Calculations on an Au–Cr defect pair (Au_Si–Crᵢ) in diamond cubic silicon (net spin moment: 2 μB for charge +1, 3 μB for charge 0) with DD-r²SCAN (remark: may be a broken-symmetry spin state; from an extrapolated curve; such barriers missed their lab check, and real ones can be far lower) yield a classical capture barrier from the configuration-coordinate curves (electron capture at charge +1) of 2.03 eV. Calculations on a Fe–vacancy defect pair (Fe_Ga–V_N) in wurtzite gallium nitride (P6₃mc, No. 186) (net spin moment: 4 μB for charge 0, 3 μB for charge -1) with HISS (remark: such barriers missed their lab check, and real ones can be far lower) yield a classical capture barrier from the configuration-coordinate curves (electron capture at charge 0) of 0.02 eV, a Marcus capture barrier (electron capture at charge 0) of 0.02 eV, a classical capture barrier from the configuration-coordinate curves (hole capture at charge -1) of 1.66 eV and a Marcus capture barrier (hole capture at charge -1) of 1.27 eV. With HSE06, we obtain for C on Si's site next to C on Si's site in beta-Si3N4 (P63/m) (net spin 1 μB at charge -1 and 0 μB at charge -2, in a metastable form at charge -2) (remark: one charge is never the lowest (negative U); from an extrapolated curve; such barriers missed their lab check, and real ones can be far lower) a classical capture barrier from the configuration-coordinate curves (hole capture at charge -2) of 2.50 eV. Calculations on an Y substitutional on Ti (Y_Ti) in anatase (titanium dioxide) (net spin moment: 2 μB for charge +1, 1 μB for charge 0) with DD-r²SCAN (remark: the same atoms are lower as another defect; from an extrapolated curve; such barriers missed their lab check, and real ones can be far lower) yield a classical capture barrier from the configuration-coordinate curves (electron capture at charge +1) of 0.32 eV and a Marcus capture barrier (electron capture at charge +1) of 0.34 eV. Calculations on a S substitutional on O (S_O) in beta-gallium oxide (at the O site with 3 Ga neighbors (average distance 1.91 Å), spin moment 1 μB in the +1 charge state and 0 μB in the 0 charge state) with r2SCAN (remark: one charge is never the lowest (negative U); the host also self-traps holes; from an extrapolated curve; such barriers missed their lab check, and real ones can be far lower) yield a classical capture barrier from the configuration-coordinate curves (hole capture at charge 0) of 0.04 eV and a Marcus capture barrier (hole capture at charge 0) of 0.05 eV. Calculations on an O self-interstitial (Oᵢ) in ordered Hf₀.₅Zr₀.₅O₂ (Pc, No. 7) (net spin moment: 0 μB for charge 0, 1 μB for charge -1) with HISS (remark: a lower electronic state was found; one charge is never the lowest (negative U); the host also self-traps holes; such barriers missed their lab check, and real ones can be far lower) yield a classical capture barrier from the configuration-coordinate curves (hole capture at charge -1) of 0.00 eV. With r2SCAN, we obtain for a N–N defect pair (N_O–N_O) in monoclinic hafnium oxide (at O sites with 3 Hf neighbors (average 2.08 Å) and 3 Hf neighbors (average 2.08 Å), spin moment 2 μB in the +2 charge state and 1 μB in the +1 charge state) (remark: the spin is unsure; the host also self-traps holes; such barriers missed their lab check, and real ones can be far lower) a classical capture barrier from the configuration-coordinate curves (hole capture at charge +1) of 0.09 eV and a Marcus capture barrier (hole capture at charge +1) of 0.08 eV. Calculations on an oxygen divacancy (V_O–V_O) in α-quartz silica (P3₂21, No. 154) (N↑ − N↓ equivalent to 1 μB at q = +1 and 0 μB at q = 0, higher-lying local minimum at q = 0) with DD-r²SCAN (remark: one charge is never the lowest (negative U); such barriers missed their lab check, and real ones can be far lower) yield a classical capture barrier from the configuration-coordinate curves (electron capture at charge +1) of 1.05 eV and a Marcus capture barrier (electron capture at charge +1) of 0.79 eV. With DD-r²SCAN, we obtain for a Pt substitutional on Ti (Pt_Ti) in tetragonal strontium titanate (I4/mcm, No. 140) (net spin moment: 0 μB for charge 0, 1 μB for charge -1) (remark: depends on the cell's size; may include a distortion of the host itself; such barriers missed their lab check, and real ones can be far lower) a classical capture barrier from the configuration-coordinate curves (hole capture at charge -1) of 0.80 eV. With HISS, we obtain for Sr on La's site in hexagonal La2O3 (P-3m1) (net spin 1 μB at charge 0 and 0 μB at charge -1) (remark: the same atoms are lower as another defect; the host also self-traps holes; such barriers missed their lab check, and real ones can be far lower) a classical capture barrier from the configuration-coordinate curves (hole capture at charge -1) of 0.00 eV and a Marcus capture barrier (hole capture at charge -1) of 0.00 eV. With r2SCAN, we obtain for vanadium (V, which isn't a vacancy) on Si's site next to interstitial H in 4H-SiC (P63mc) (on the hexagonal site of Si, net spin 2 μB at charge 0 and 1 μB at charge -1, in a metastable form at charge 0) (remark: a lower electronic state was found; one vibration describes it poorly; such barriers missed their lab check, and real ones can be far lower) a classical capture barrier from the configuration-coordinate curves (electron capture at charge 0) of 0.15 eV. With HSE06, we obtain for an Al substitutional on Si (Al_Si) in zircon (ZrSiO₄) (net spin moment: 2 μB for charge +1, 1 μB for charge 0) (remark: the same atoms are lower as another defect; from an extrapolated curve; such barriers missed their lab check, and real ones can be far lower) a classical capture barrier from the configuration-coordinate curves (hole capture at charge 0) of 0.17 eV and a Marcus capture barrier (hole capture at charge 0) of 0.15 eV. With HISS, we obtain for an Ag substitutional on Zr (Ag_Zr) in baddeleyite (zirconia) (net spin moment: 0 μB for charge +1, 1 μB for charge 0) (remark: the same atoms are lower as another defect; the spin is unsure; one charge is never the lowest (negative U); the carrier changes its orbital on the way; one vibration describes it poorly; the host also self-traps holes; such barriers missed their lab check, and real ones can be far lower) a classical capture barrier from the configuration-coordinate curves (hole capture at charge 0) of 0.35 eV. Calculations on interstitial Fe in zinc-blende GaAs (F-43m) (net spin 4 μB at charge +2 and 3 μB at charge +1, in a metastable form at charge +1) with DD-r²SCAN (remark: from an extrapolated curve; such barriers missed their lab check, and real ones can be far lower) yield a classical capture barrier from the configuration-coordinate curves (electron capture at charge +2) of 1.24 eV and a classical capture barrier from the configuration-coordinate curves (hole capture at charge +1) of 0.05 eV. With HSE06, we obtain for Ca on Sn's site in rutile SnO2 (P42/mnm) (net spin 1 μB at charge -1 and 0 μB at charge -2) (remark: the carrier changes its orbital on the way; such barriers missed their lab check, and real ones can be far lower) a classical capture barrier from the configuration-coordinate curves (electron capture at charge -1) of 0.03 eV, a Marcus capture barrier (electron capture at charge -1) of 0.11 eV and a Marcus capture barrier (hole capture at charge -2) of 0.00 eV. With HISS, we obtain for technetium on the zinc site in B4 zinc oxide (spin-polarized, total moment 2 μB at charge state +3 and 1 μB at charge state +2) (remark: the spin is unsure; from an extrapolated curve; such barriers missed their lab check, and real ones can be far lower) a classical capture barrier from the configuration-coordinate curves (electron capture at charge +3) of 0.22 eV. With r2SCAN, we obtain for Si on Ga's site next to a vacancy of In in InGaZnO4 (P2/m) (with its cations ordered, on the In site with 6 O neighbours at a mean 2.19 Å, net spin 1 μB at charge -1 and 0 μB at charge -2) (remark: such barriers missed their lab check, and real ones can be far lower) a classical capture barrier from the configuration-coordinate curves (electron capture at charge -1) of 0.43 eV. Calculations on a Cu substitutional on In (Cu_In) in cubic indium phosphide (F-43m, No. 216) (net spin moment: 1 μB for charge -1, 0 μB for charge -2) with HISS (remark: from an extrapolated curve; such barriers missed their lab check, and real ones can be far lower) yield a classical capture barrier from the configuration-coordinate curves (hole capture at charge -2) of 0.78 eV. Calculations on a Sc substitutional on Mg (Sc_Mg) in magnesium oxide (Fm-3m, No. 225) (net spin moment: 0 μB for charge +1, 1 μB for charge 0) with HISS (remark: the carrier changes its orbital on the way; from an extrapolated curve; such barriers missed their lab check, and real ones can be far lower) yield a classical capture barrier from the configuration-coordinate curves (electron capture at charge +1) of 0.03 eV. Calculations on a Mg–vacancy defect pair (Mg_In–V_O) in bixbyite indium oxide (6-fold O-coordinated In site, mean distance 2.19 Å, total magnetic moment 1 μB for q = +2 and 0 μB for q = +1, metastable configuration for q = +1) with r2SCAN (remark: one charge would lose its carrier to a band; depends on the cell's size; the host also self-traps holes; such barriers missed their lab check, and real ones can be far lower) yield a classical capture barrier from the configuration-coordinate curves (hole capture at charge +1) of 0.29 eV. With DD-r²SCAN, we obtain for a Re substitutional on Cd (Re_Cd) in cubic cadmium telluride (N↑ − N↓ equivalent to 0 μB at q = +1 and 1 μB at q = 0, higher-lying local minimum at q = 0) (remark: a lower electronic state was found; from an extrapolated curve; such barriers missed their lab check, and real ones can be far lower) a classical capture barrier from the configuration-coordinate curves (electron capture at charge +1) of 0.04 eV. With HSE06, we obtain for As on O's site in α-Al2O3 (R-3c) (net spin 1 μB at charge 0 and 0 μB at charge -1) (remark: such barriers missed their lab check, and real ones can be far lower) a classical capture barrier from the configuration-coordinate curves (electron capture at charge 0) of 1.13 eV and a Marcus capture barrier (electron capture at charge 0) of 1.14 eV. With r2SCAN, we obtain for an O vacancy (V_O) in cubic scandium oxide (net spin moment: 1 μB for charge +1, 0 μB for charge 0) (remark: such barriers missed their lab check, and real ones can be far lower) a classical capture barrier from the configuration-coordinate curves (electron capture at charge +1) of 0.02 eV, a Marcus capture barrier (electron capture at charge +1) of 0.01 eV, a classical capture barrier from the configuration-coordinate curves (hole capture at charge 0) of 2.19 eV and a Marcus capture barrier (hole capture at charge 0) of 2.36 eV. With DD-r²SCAN, we obtain for Si on Al's site next to a vacancy of Al in wurtzite AlN (P63mc) (net spin 2 μB at charge +2 and 3 μB at charge +1, in a metastable form at charge +2) (remark: may be a broken-symmetry spin state; the spin is unsure; the pair isn't bound at some charges; the carrier changes its orbital on the way; such barriers missed their lab check, and real ones can be far lower) a classical capture barrier from the configuration-coordinate curves (hole capture at charge +1) of 0.00 eV and a Marcus capture barrier (hole capture at charge +1) of 0.00 eV. With DD-r²SCAN, we obtain for a F substitutional on O (F_O) in sinoite (disilicon dinitride oxide) (net spin moment: 0 μB for charge +1, 1 μB for charge 0) (remark: one charge is never the lowest (negative U); one vibration describes it poorly; from an extrapolated curve; such barriers missed their lab check, and real ones can be far lower) a classical capture barrier from the configuration-coordinate curves (electron capture at charge +1) of 0.06 eV, a Marcus capture barrier (electron capture at charge +1) of 0.00 eV and a Marcus capture barrier (hole capture at charge 0) of 0.43 eV. Calculations on Pd on Ga's site in CuAu-I ordered InGaAs2 (P-4m2) (net spin 1 μB at charge 0 and 0 μB at charge -1) with DD-r²SCAN (remark: from an extrapolated curve; such barriers missed their lab check, and real ones can be far lower) yield a classical capture barrier from the configuration-coordinate curves (hole capture at charge -1) of 0.20 eV.